| formula | space group | functional | magnetic anisotropy field HK [T] |
|---|---|---|---|
| Co5 Ni1 | No. 38 | r2SCAN + spin-orbit coupling | 1.0 |
| Ge1 Mn2 | No. 189 | r2SCAN + spin-orbit coupling | 0.16 |